Ca2MnPd3As4 (space group P-4m2)
functional: DFT (r2SCAN)
largest sphere-integrated spin magnetic moment: 3.92 μB

SrLaCu₂O₅ (space group P4/mmm)
functional: DFT (r2SCAN)
largest sphere-integrated spin magnetic moment: 0.63 μB